Calculated properties

We ran r²SCAN on DyTiSi (P4/nmm) and found that its states at the Fermi level is 0.41 per eV per atom.
We ran r²SCAN on Cu2Eu (Imma) and found that its states at the Fermi level is 0.52 per eV per atom.
We ran r²SCAN on BiRh2Mg (P4/mmm) and found that its plasma frequency is 5.63 eV, its rms Fermi velocity is 8.13 ×10⁵ m/s, its resistivity times mean free path is 13.5 ×10⁻¹⁶ Ω m², its lowest plasma frequency is 4.47 eV, its highest plasma frequency is 7.41 eV and its resistivity times mean free path along best axis is 7.87 ×10⁻¹⁶ Ω m².
When AlPtTe4 (C2/m) is calculated with r²SCAN+rVV10, the colour CIELAB (L*) is 79, the colour CIELAB (a*) is -5, the colour CIELAB (b*) is 10 and the colour CIELAB (C*) is 11.
We ran r²SCAN+rVV10 on VNa2RbS4 (I-42m) and found that its field gradient Vzz (Rb) is -1.91 ×10²¹ V/m², its field gradient's asymmetry (Rb) is 0.00, its quadrupole coupling size (Rb) is 6.17 MHz, its highest NQR line (Rb) is 3.08 MHz, its field gradient Vzz (Na) is 1.47 ×10²¹ V/m² and its field gradient's asymmetry (Na) is 0.00.
We ran r²SCAN on Ga3Ir4HfY2 (P-4m2) and found that its wavelength (dip in reflectance) is 530 nm and its reflectance (dip in reflectance) is 45 %.
When CeRbCs2Cl6 (Fm-3m) is calculated with r²SCAN+U, the volume is 39.8 Å³ per atom.
We ran r²SCAN on SrNbB2O6 (P-1) and found that its field gradient Vzz (Sr) is -3.52 ×10²¹ V/m², its field gradient's asymmetry (Sr) is 0.59, its quadrupole coupling size (Sr) is 26.0 MHz, its highest NQR line (Sr) is 4.20 MHz, its field gradient Vzz (Nb) is 8.07 ×10²¹ V/m² and its field gradient's asymmetry (Nb) is 0.37.
We ran r²SCAN on Bi2Pd9Cr (P4/mmm) and found that its states at the Fermi level per eV per atom of its element (Cr 3d) is 1.93, its states at the Fermi level per eV per atom of its element (Pd 4d) is 0.34, its states at the Fermi level per eV per atom of its element (Bi 6s) is 0.046 and its states at the Fermi level per eV per atom of its element (Bi 6p) is 0.28.
We ran r²SCAN on PtPdScY (F-43m) and found that its formation energy is -1.08 eV per atom.
We ran r²SCAN on PdCo4Hf5 (P4/mmm) and found that its mean Bader charge (Hf) is 1.40 e, its mean Bader charge (Co) is -1.37 e and its mean Bader charge (Pd) is -1.50 e.
We ran r²SCAN on Au2Ca3 (R-3) and found that its states at the Fermi level per eV per atom of its element (Ca 3d) is 0.43 and its states at the Fermi level per eV per atom of its element (Au 5d) is 0.035.
When Co2HfSc (P4/mmm) is calculated with r²SCAN, the plasma frequency is 4.94 eV, the rms Fermi velocity is 6.32 ×10⁵ m/s, the resistivity times mean free path is 12.9 ×10⁻¹⁶ Ω m², the lowest plasma frequency is 4.88 eV, the highest plasma frequency is 4.97 eV and the resistivity times mean free path along best axis is 12.7 ×10⁻¹⁶ Ω m².
We ran r²SCAN on Ba3Pd2Ag4 (C2/m) and found that its volume is 28.3 Å³ per atom.
We ran r²SCAN on the 99Ru Mössbauer spectrum of Co8RuSe8 (Fm-3m) and found that its isomer shift against Ru metal (Ru) is -0.67 mm/s, its quadrupole coupling (Ru) is -0.08 mm/s, its field gradient Vzz (Ru) is -1.05 ×10²¹ V/m² and its field gradient's asymmetry (Ru) is 0.00.
We ran r²SCAN+rVV10 on ScOI (C2/m) and found that its mean electron effective mass is 1.90 electron masses.
We ran r²SCAN+rVV10 on Zr3GeTe3 (I4_132) and found that its electrons per atom (filled shells, Zr 4d) is 3.0, its band centre from the Fermi level (filled shells, Zr 4d) is -2.73 eV, its electrons per atom (filled shells, Ge 4s) is 1.3, its band centre from the Fermi level (filled shells, Ge 4s) is -9.12 eV, its electrons per atom (filled shells, Ge 4p) is 3.1 and its band centre from the Fermi level (filled shells, Ge 4p) is -2.85 eV.
When HfLiRbSe3 (Cmcm) is calculated with r²SCAN+rVV10, the mean Bader charge (Rb) is 0.81 e, the mean Bader charge (Li) is 0.86 e, the mean Bader charge (Hf) is 2.12 e and the mean Bader charge (Se) is -1.26 e.
We ran r²SCAN on GaNi14Hf (P4/mmm) and found that its states at the Fermi level per eV per atom of its element (Hf 5d) is 0.31, its states at the Fermi level per eV per atom of its element (Ni 3d) is 1.11, its states at the Fermi level per eV per atom of its element (Ga 4s) is 0.035 and its states at the Fermi level per eV per atom of its element (Ga 4p) is 0.22.
When Mn3CrNb2 (R-3m) is calculated with r²SCAN, the site moments (Nb) is -0.29 μB, the site moments (Cr) is -1.82 μB and the site moments (Mn) is 2.45 μB.
When WNCl3 (tungsten nitride trichloride) (P-1) is calculated with r²SCAN+rVV10, the hole mass (at 5° from c) is 1.1 m_e, the hole mass (at 7° from b) is 4.4 m_e and the hole mass (at 6° from the normal to the bc plane) is 32 m_e.
When Ca2RuRhGe2 (P-4m2) is calculated with r²SCAN, the wavelength (dip in reflectance) is 430 nm and the reflectance (dip in reflectance) is 38 %.
We ran r²SCAN+rVV10 on TlCsBr2 (R-3m) and found that its calculated least direct gap with spin-orbit coupling is 3.46 eV.
When CsFeInCl6 (C2) is calculated with HSE, the sizes of the largest moments within atomic spheres (Fe) is 3.62 μB.
When Sn3PtBa2 (Fmmm) is calculated with r²SCAN, the mean Bader basin volume (Ba) is 29.7 Å³, the mean Bader basin volume (Pt) is 34.3 Å³ and the mean Bader basin volume (Sn) is 35.0 Å³.
We ran r²SCAN on In2Zn2Rh3 (C2/m) and found that its plasma frequency is 5.09 eV, its rms Fermi velocity is 6.15 ×10⁵ m/s, its resistivity times mean free path is 12.4 ×10⁻¹⁶ Ω m², its lowest plasma frequency is 3.90 eV, its highest plasma frequency is 5.78 eV and its resistivity times mean free path along best axis is 10.6 ×10⁻¹⁶ Ω m².
When V4As2N (Pbam) is calculated with r²SCAN, the quadrupole coupling size (N) is 0.588 MHz and the highest NQR line (N) is 0.442 MHz.
When PdBaO3 (P6_3mc) is calculated with r²SCAN, the electron mass (in the ab plane) is 3.7 m_e and the electron mass (along c) is 1.0 m_e.
We ran r²SCAN+rVV10 on C13H18N2O (P2_1) and found that its volume is 8.5 Å³ per atom.
We ran r²SCAN on Ir3Rh2Cr3 (Immm) and found that its interband ε2 (0.5 eV) is 130, its interband ε2 (0.75 eV) is 87, its interband ε2 (1 eV) is 64, its interband ε2 (1.25 eV) is 50, its interband ε2 (1.5 eV) is 41 and its interband ε2 (2 eV) is 36.
We ran r²SCAN on Mg2BaLi2Si2 (R-3m) and found that its permittivity at 633 nm (ε1) is 14 and its permittivity at 633 nm (ε2) is 15.
We ran r²SCAN on CaZn4 (Cmcm) and found that its formation energy is -0.25 eV per atom.